First-principles data

Formula & Space group & Method & Ge$_{3}$C–Si$_{3}$C mixing energy (P-4m2 endmembers as reference) [meV atom⁻¹] \\
\hline
Si$_{2}$GeC & P-4m2 & PET-OMAD-S (machine-learned potential) & -53.26 \\